{"compound": "LaCrF6", "space_group": "Fm-3m", "system": "(001)-oriented surface, t_film = 12.6 Å", "method": "TASK", "magnetic moment [μB per atom]": 0.38}